First-principles data

Crystal	Symmetry	Case	Functional	Remark	Result
Ga2NiY	Cmcm, #63	r²SCAN geometry, a < c < b setting	LAK + Boltzmann transport with a constant mean free path	the same calculation in r2SCAN missed its lab check; so anisotropic that a polycrystal's value can lie far from the mean	ordinary low-field Hall coefficient R_H for B ∥ a at 295 K (negative for electrons) 0.179 ×10⁻¹⁰ m³/C; ordinary Hall coefficient R_0 at 295 K in a weak field parallel to b (negative for electron-like carriers) 4.44 ×10⁻¹⁰ m³/C; low-field ordinary Hall coefficient R_H at 295 K for B ∥ c 2.71 ×10⁻¹⁰ m³/C; orientationally averaged weak-field ordinary Hall coefficient at 295 K 2.44 ×10⁻¹⁰ m³/C
clean Si0.25Ge0.75(001)-2×1	-	gain peak (mostly the Si-H stretch of SiH bonded to two Ge and Si) in the infrared difference spectrum (after less before, reacting groups only, field normal to the surface, 20 cm-1 line width) of the step SiH2Cl2(g) → SiHCl2* + H* (at the two atoms of one dimer (bare Si and bare Si)), A_cell = 2.5 nm²	r²SCAN+rVV10	the product may have lower forms	harmonic wavenumber 2158 cm^-1